Computed values

- β-Si3N4(0001) with 6.0 NH2 and 6.0 NH per nm², N atom (in C7H14HfN3; bonded to 2 H, N and Hf; donating an H bond to N) of the adsorbed product of the step N-Hf(C5H5)(NMe2)2* + N2H4 → N-Hf(C5H5)(NMe2)(NHNH2)* + HNMe2 (earlier: HfCp(NMe2)3 binds at N-H and loses NMe2 as HNMe2), coverage 0.67 per nm²: r2SCAN+rVV10 (remark: the product may have lower forms) interatomic distance between bonded N and H atoms 1.02 angstrom, r(N-N) 1.43 angstrom, interatomic distance between bonded N and Hf atoms 2.27 angstrom, d(H···N) of the donated H-bond 2.19 angstrom, height along the surface normal, measured from the adsorbate-free slab's topmost heavy atom 1.9 angstrom
- a-HfO₂ with OH coverage of 6.7 nm⁻², N atom (bonded to 2 H and C, and to Hf of the surface) of intact adsorbed BuNH2, at a coverage of 0.84/nm²: r2SCAN+rVV10 (remark: one small patch, and a learned potential made the glass) interatomic distance between bonded N and H atoms 1.02 angstrom, interatomic distance between bonded N and C atoms 1.48 angstrom, adsorbate–surface N–Hf bond length 2.44 angstrom, height along the surface normal, measured from the adsorbate-free slab's topmost heavy atom -1.4 angstrom
- Ru(0001) slab with H adatoms in threefold fcc sites at full monolayer coverage, N atom (bonded to H, and to 3 Ru of the surface) of intact adsorbed NH, at a coverage of 0.99/nm²: r2SCAN+rVV10 (remark: at best metastable, as a reacted form is lower; a bond of the surface opens) interatomic distance between bonded N and H atoms 1.02 angstrom, adsorbate–surface N–Ru bond length 2.00 angstrom, height along the surface normal, measured from the adsorbate-free slab's topmost heavy atom 1.4 angstrom